| formula | symmetry | case | functional | remark | result |
|---|---|---|---|---|---|
| ordered Sn0.75Si0.25O2 | R-3, no. 148 | - | HLE17 | - | electron effective mass m* 0.21 m0 |
| AuMoNbTa | F-43m, no. 216 | - | HSE | doubtful: it includes the strain energy of another functional's geometry | formation energy from the elements 0.06 eV atom⁻¹ |
| δ′-niobium nitride | - | - | HSE | - | density of states N(E) averaged over approximately EF ± 0.4 eV 0.149 states/eV per atom |
| vanadium ditelluride (VTe2) | P-6m2, no. 187 | +1% biaxial strain in the (0001) plane | r2SCAN+rVV10 | - | ε⊥ (normal to the (0001) plane) -0.713 % |
| ordered In0.8Ga0.2As0.8P0.2 | Imm2, no. 44 | - | GGA-PBEsol | - | volume per atom 26.4 A^3/atom |
| HfSi2C3 | Imm2, no. 44 | - | LAK | doubtful: it includes the strain energy of another functional's geometry | formation energy from the elements -0.16 eV atom⁻¹ |
| YGeTe3 | P-31m, no. 162 | - | rVV10 | - | formation energy from the elements -0.72 eV atom⁻¹ |
| CdPb5Se6 | C2/m, no. 12 | - | HISS+SOC | - | theoretical Eg (direct) 0.794 eV |